DFT results

- heterogeneous reaction Ni(CO)4(gas) + 2 O2(gas) → Ni(solid) + 4 CO2(gas): rev-vdW-DF2 (remark: this method missed its lab check, putting depositions too far uphill) electronic energy change of the reaction, ΔE -9.93 eV, Gibbs free energy of reaction at 200 °C and 1 bar partial pressure of each gas -10.03 eV, Gibbs free energy of reaction at 300 °C and 1 bar partial pressure of each gas -10.07 eV, Gibbs free energy of reaction at 400 °C and 1 bar partial pressure of each gas -10.11 eV
- reaction 5/3 AlH3(N(CH3)3)(g) + WBr5(g) → W(s) + 5/3 AlBr3(g) + 5/3 N(CH3)3(g) + 5/2 H2(g): optB88-vdW//rev-vdW-DF2 (remark: this method missed its lab check, putting depositions too far uphill) electronic energy change of the reaction, ΔE -3.76 eV, Gibbs free energy of reaction at 200 °C and 1 bar partial pressure of each gas -5.77 eV, Gibbs free energy of reaction at 300 °C and 1 bar partial pressure of each gas -6.15 eV, Gibbs free energy of reaction at 400 °C and 1 bar partial pressure of each gas -6.54 eV
- reaction Ru(cymene)(chd)(g) + 69/4 O2(g) → Ru(s) + 16 CO2(g) + 17/2 H2(g) + 5/2 H2O(g), chd: 1,3-cyclohexadiene, cymene: p-cymene: r2SCAN+rVV10//rev-vdW-DF2 (remark: this method missed its lab check, putting depositions too far uphill) electronic energy change of the reaction, ΔE -66.37 eV, Gibbs free energy of reaction at 200 °C and 1 bar partial pressure of each gas -72.41 eV, Gibbs free energy of reaction at 300 °C and 1 bar partial pressure of each gas -73.43 eV, Gibbs free energy of reaction at 400 °C and 1 bar partial pressure of each gas -74.49 eV
- reaction MoO2Cl2(g) + 10 SiH2Cl2(g) → MoSi2(s) + 5 SiHCl3(g) + SiCl2(g) + 2 SiO(g) + 5 H2(g) + 5 HCl(g): rev-vdW-DF2 (remark: this method missed its lab check, putting depositions too far uphill) electronic energy change of the reaction, ΔE 4.92 eV, Gibbs free energy of reaction at 200 °C and 1 bar partial pressure of each gas 0.77 eV, Gibbs free energy of reaction at 300 °C and 1 bar partial pressure of each gas -0.01 eV, Gibbs free energy of reaction at 400 °C and 1 bar partial pressure of each gas -0.80 eV
- reaction CoCp(CO)2(g) + 5/14 (CH3)3CNH2(g) → Co(s) + 15/14 CpH(g) + 5/14 CH3C(CH2)NH2(g) + 2 CO(g): rev-vdW-DF2 (remark: this method missed its lab check, putting depositions too far uphill) electronic energy change of the reaction, ΔE 2.41 eV, Gibbs free energy of reaction at 200 °C and 1 bar partial pressure of each gas 0.76 eV, Gibbs free energy of reaction at 300 °C and 1 bar partial pressure of each gas 0.44 eV, Gibbs free energy of reaction at 400 °C and 1 bar partial pressure of each gas 0.14 eV
- reaction MoO2(acac)2(g) + H2(g) → Mo(s) + 6 CO(g) + 4 CH4(g), acac: acetylacetonate: r2SCAN+rVV10//rev-vdW-DF2 (remark: this method missed its lab check, putting depositions too far uphill) electronic energy change of the reaction, ΔE 6.65 eV, Gibbs free energy of reaction at 200 °C and 1 bar partial pressure of each gas 0.27 eV, Gibbs free energy of reaction at 300 °C and 1 bar partial pressure of each gas -0.95 eV, Gibbs free energy of reaction at 400 °C and 1 bar partial pressure of each gas -2.15 eV